{"compound": "3C-SiC", "system": "Zn_{Si}, charge q = 0, 2S = 2, n_def = 1×10²⁰ cm⁻³", "method": "HSE06 (partly with r²SCAN force constants) + T-matrix and Boltzmann transport", "remark": "the same calculation in r2SCAN missed its lab check; leaves out scattering by the defect's spin or reorientation; rough, as its spin state depends on the k-points", "mean inverse phonon lifetime at 2 THz from defect-induced force-constant changes alone [ns⁻¹]": 0.91, "mean inverse phonon lifetime at 3 THz from defect-induced force-constant changes alone [ns⁻¹]": 6.1, "mean inverse phonon lifetime at 4 THz from defect-induced force-constant changes alone [ns⁻¹]": 32, "mean inverse phonon lifetime at 6 THz from defect-induced force-constant changes alone [ns⁻¹]": 250, "mean inverse phonon lifetime at 8 THz from defect-induced force-constant changes alone [ns⁻¹]": 150, "mean inverse phonon lifetime at 12 THz from defect-induced force-constant changes alone [ns⁻¹]": 79}